Simulation summary

| Formula | System | Theory | Remark | Result |
|---|---|---|---|---|
| α-cristobalite SiO2(101) with 4.9 single silanols per nm² | band of the antisymmetric C-H stretch of CH3 bonded to C (2 modes per cell) at the reacting site before the step O-Hf(NEtMe)(OH)2* + H2O → O-Hf(OH)3* + HNEtMe (earlier: Hf(NEtMe)4 binds at O-H and loses NEtMe as HNEtMe, then H2O replaces the grafted group's NEtMe with OH, releasing HNEtMe (twice)), 1.6 nm² cell | DFT-PBEsol | not checked against measurements; rough, from few k-points | infrared intensity (per cell, summed over both in-plane directions) 24 km/mol |
| otherwise hydrogen-covered silicon (110) face | band of the umbrella of GeH3 bonded to Ge (2 modes per cell) at the reacting site after the step Ge2H6(g) → GeH3* + GeH3* (at two bonded surface atoms (bare Ge and bare Ge)), cell area 1.3 nm² | r2SCAN+rVV10 | not checked against measurements; the product may have lower forms | infrared intensity (per cell, field normal to the surface) 140 km/mol |
| β-Si₃N₄(0001) (NH₂: 6.0 nm⁻², NH: 6.0 nm⁻²) | band of the rock of NH2 bonded to Si (mixed with the motion of the slab's own bonds; 7 modes per cell) at the reacting site before the step N-H* + MoCl5 → N-MoCl4* + HCl, cell area 1.5 nm² | DFT-PBEsol | not checked against measurements | infrared intensity (per cell, field normal to the surface) 6.3 km/mol |
| amorphous InGaZnO₄ slab bearing 6.9 OH per square nanometer of surface | band of the antisymmetric Si-O stretch of O bonded to Ga and Si (mixed with the Ga-O stretch of O bonded to Ga and Si; one mode per cell) at the reacting site after the step O-H* + O-SiH2(NEt2)* → (O)2SiH2* + HNEt2 (earlier: SiH2(NEt2)2 binds at O-H and loses NEt2 as HNEt2), cell area 1.2 nm² | DFT-PBEsol | not checked against measurements; one small patch, and a learned potential made the glass; the product may have lower forms; rough, from few k-points | infrared intensity (per cell, summed over both in-plane directions) 280 km/mol |